formula, space group, system, method, remark, result
gaseous HCl, -, name: hydrogen chloride, ωB97M-V//ωB97X-D3(BJ), the ion is at best metastable, H 1s contribution to the orbital occupied by the extra electron in the fragmented anion 57 %; Cl 3p contribution to the orbital occupied by the extra electron in the fragmented anion 34 %; fraction of the fragmented anion's excess-electron orbital lying outside the occupied free-atom shells 8 %; r_rms of the excess-electron orbital (fragmented anion) 1.8 Å
a-In–Ga–Zn–O with cation ratio In:Ga:Zn = 1:3:6, -, "Zn atom (bonded to 5 O; 3.56 Å from the defect) at an O vacancy holding one H (charge +1; as H on metal; the missing O was bonded to 1 In, 1 Ga and 2 Zn; nearest metals Ga at 1.9 Å, Zn at 2.0 Å, Zn at 2.4 Å, In at 2.8 Å and Zn at 3.6 Å)", HSE06 on r2SCAN geometries, such values missed their lab check; a learned potential made the glass, ⁶⁷Zn NMR quadrupolar coupling parameter C_Q -14.2 MHz
amorphous In-Ga-Zn oxide (In:Ga:Zn = 4:2:3), -, "O atom (bonded to 3 In and 1 Zn; 3.95 Å from the defect) at an O vacancy (charge 0; the missing O was bonded to 4 In; nearest metals In at 2.2 Å, In at 2.2 Å, In at 2.4 Å, In at 2.4 Å and In at 3.1 Å)", LAK on r2SCAN geometries, such values missed their lab check; a learned potential made the glass, ¹⁷O NMR quadrupolar coupling parameter C_Q 2.92 MHz
reaction AsO2Br(g) + e⁻ → AsO2(g) + Br⁻(g), -, -, PBE0-D3(BJ)//ωB97X-D3(BJ), not checked against measurements, thermochemical reaction threshold ΔE(0 K) -1.14 eV
Mg/Si co-substituted wurtzite AlN with cation-site fractions of 8.33% Mg and 8.33% Si, -, "cell and ions relaxed to zero stress, single Al40Mg4Si4N48 SQS cell", DFT (LDA), the same calculation in r2SCAN+rVV10 missed its lab check, piezoelectric coupling coefficient k_t^2 8.2 %
"freestanding (100)-oriented film of rocksalt MgO (Fm-3m, 8 cation layers thick)", -, "2×2 slab model with a 35 Å² cross section, 5 H2O added to each of its two faces", LDA on r2SCAN+rVV10 geometries, the same calculation in r2SCAN+rVV10 missed its lab check, "γ_surf (mean of both faces, relative to the crystal and free H2O at 0 K) -1.72 J/m2; integral adsorption energy per H2O, starting from the uncovered film (negative for exothermic uptake) -1.277 eV"
gaseous WF2Cl, -, name: chlorodifluorotungsten, CCSD(T)//ωB97X-D3(BJ), not checked against measurements, vertical ionization potential 8.78 eV; vertical first electron affinity 1.35 eV; adiabatic electron affinity 1.40 eV; vertical detachment energy of the anion 1.47 eV
Cu2Al3 intermetallic, P-3m1, Al–vacancy pair on the Cu sublattice, DFT (r2SCAN), not checked against measurements, "pairing energy (Cu vacancy and Al on Cu's site, energy released on pairing) 0.18 eV"
AuAl intermetallic, P2_1/m, "Au self-interstitial (Au_i), Au-Al split interstitial on the Al site, lowest-energy configuration found, cell with β = 92°", r2SCAN + dilute-defect thermodynamics with r2SCAN vibrations, not checked against measurements, "log10 of the equilibrium defect concentration per lattice site at 400 °C in the stoichiometric crystal -12.2; lg c_d at thermal equilibrium, 400 °C, +0.2 at.% Al off stoichiometry, c_d per lattice site -14.0; lg c_d at thermal equilibrium, 400 °C, +0.2 at.% Au off stoichiometry, c_d per lattice site -9.8"
diamond cubic silicon, -, "Ge–H complex (Ge_Si–H_i), overall spin moment 1 μB when the defect charge is 0, 0 μB when it is -1, metastable arrangement when it is 0", DFT (r2SCAN), "one charge is never the lowest (negative U); such barriers missed their lab check, and real ones can be far lower", "Marcus electron-capture barrier, q = 0 0.41 eV; hole capture barrier from Marcus theory (initial charge state -1) 0.03 eV"
perovskite SrTiO3:Sn (1 Sn_Ti per 8 f.u.), -, "stress-free, space group R3, pseudocubic axes a ≤ b ≤ c, single domain at 0 K and fixed strain", r2SCAN+rVV10 with PBEsol's Born charges and ε∞, "this method missed its lab check; the cell is polar, so this may be a frozen ferroelectric's response; omits the quantum motion that keeps real SrTiO3 non-polar", minimum principal static relative permittivity 118; intermediate principal value of the static permittivity tensor 170; maximum principal static relative permittivity 170
extra Mg atom in OSG (SiCOH) with a methyl group on every Si, -, "in the +1 charge state, mean over the most stable site of each cell", DFT (r2SCAN), this method missed its lab check; the glass is a bond-switching model, NN distance around Mg 2.11 Å
(111) CaF2, -, "ligand transfer F* + HBr → Br* + HF, which hands Br to a top Ca atom (originally bonded to 7 F), in-plane supercell area: 1.52 nm2", transition-state theory on RPBE//r2SCAN+rVV10, r2SCAN+rVV10 missed its lab check on barriers; a barrierless path may exist; a higher saddle may lie on the way; the products lie above the transition state; the saddle covers only a later part of the step, "log10 of the rate of passing over the activation barrier in s⁻¹ per available site, gas reactant at 1 Torr, 150 °C -0.7; log10 of the rate of passing over the activation barrier in s⁻¹ per available site, gas reactant at 1 Torr, 250 °C -0.1; log10 of the rate of passing over the activation barrier in s⁻¹ per available site, gas reactant at 1 Torr, 350 °C 0.3"
w-GaN:Sc with Sc at 37.5% of cation sites, -, "cell and ions relaxed to zero stress, single Ga30Sc18N48 SQS cell", DFT (r2SCAN), not checked against measurements, piezoelectric coupling coefficient k_t^2 10.2 %
aqueous cleavage of the Si-Si bond of SiH(OH)-SiH2 in the ring SiH(OH)(SiH2)3 (a cluster model of amorphous silicon) by F⁻, -, "3 additional explicit H₂O, etchant at 1 mol L⁻¹, associative reaction path", LC-ωPBE-D3(BJ)/SMD//B3LYP-D4, this method missed its lab check, "ΔG(separated reactants → reactant complex) at 25 °C 22.4 kJ mol⁻¹; free energy of the Si–F bond-forming transition state TS1 relative to the isolated reactants at 25 °C 44.0 kJ mol⁻¹; Gibbs free energy of the first intermediate (adduct) relative to the separated reactants at 25 °C 33.3 kJ mol⁻¹; G(INT2) − G(separated reactants) at 25 °C (bond broken, new group on the center) 11.6 kJ mol⁻¹; relative Gibbs energy of the third transition state (hydrogen transfer, 25 °C, separated reactants = 0) 22.1 kJ mol⁻¹; ΔG of the product complex vs. separated reactants (25 °C) -93.1 kJ mol⁻¹"
adsorbed CCHCHCH(C)O on Ir(211), -, -, rev-vdW-DF2, -, "minimum bond length from adsorbed-species carbon to surface iridium 1.98 Å; minimum bond length from adsorbed-species oxygen to surface iridium 1.97 Å; longest C–C bond in the adsorbed species 1.55 Å; r_max(C–H), adsorbate-internal bonds 1.11 Å; C–O bond length in the adsorbate 1.43 Å"